Computed values

Within DFT (r2SCAN), a regular Hf-O bond near the interface of HfO2/nitrided SiO2 on Si(001) (1.1 Å into the amorphous SiO2 from interface 2, the first interface of SiO2 with HfO2, total charge 0, reaction: Hf-O + H2O → Hf-OH + H-O) (remark: one path at one site in one model; the end is hardly a minimum; not checked against measurements) is found to have an EFS − E(site⁰) − E(H2O, gas) of 1.72 eV.